Calculated properties

Within HISS, HfTiZnIn (No. 99) is found to have a lowest zone-center optical phonon frequency (negative if imaginary) of 99.56 cm⁻¹.
TiSn₃S₆Te₂ (No. 156) was studied in mTASK, where its DOS within ~0.4 eV of E_F equals 0.164 states/eV per atom.
Al₃NPAs (No. 44) (at 7.5 GPa) was studied in r2SCAN, where its d_max from As to its first coordination shell equals 2.345 angstrom and its relative volume change equals -6.098 %.
Within PBEsol, CaAl₂Te₄ (No. 125) (biaxially strained by -0.5% in the (001) plane) is found to have a strain energy per atom of 0.289 meV/atom and an avg. in-plane stress (+ = tension) of -0.310 GPa.
KAg₃ZrSe₄ (No. 215) (+1.6% [110] uniaxial strain) was studied in HSE06, where its theoretical band gap E_g equals 2.09 eV.
Pd7Ga (Fm-3m) was studied in HSE06, where its K_0 equals 175 GPa.
GdYMn₂Fe₂Si₄ (No. 21) was studied in SevenNet-l3i5 (machine-learned potential), where its formation enthalpy equals -0.67 eV atom⁻¹.
Within PBEsol, ordered GeS₀.₅Te₀.₅ (No. 8) (biaxially strained by +1% in the (100) plane) is found to have an atomic volume of 23.0 Å³/atom.